Computed values

formula & space group & case & functional & remark & result \\
\hline
Cu₆SnWSe₈ & F4̄3m & substitutional gadolinium on the copper site & r2SCAN with HSE06 band edges & further charges may be stable & number of unpaired electrons outside 4f shells in charge state +2 0.00; number of unpaired electrons outside 4f shells in charge state +1 1 \\
Rb₂SrThS₄ & P2/m & substitutional holmium on the thorium site & r2SCAN+rVV10 with HSE06 band edges & - & number of unpaired electrons outside 4f shells in charge state +1 0.00; number of unpaired electrons outside 4f shells in charge state 0 1; number of unpaired electrons outside 4f shells in charge state -1 0.00 \\
clinoenstatite-type magnesium metagermanate & - & substitutional neodymium on the magnesium site, 4e site (0, 0.73, 0.25) & r2SCAN with HSE06 band edges & further charges may be stable & number of unpaired electrons outside 4f shells in charge state +1 0.00; number of unpaired electrons outside 4f shells in charge state 0 1 \\
Au₂(Se₂O₅)(SeO₃)₂ & C2/c & substitutional samarium on the gold site, on the 4c site with fractional coordinates (0.25, 0.25, 0) & r2SCAN with HSE06 band edges & - & number of unpaired electrons outside 4f shells in charge state +1 1; number of unpaired electrons outside 4f shells in charge state 0 0.00 \\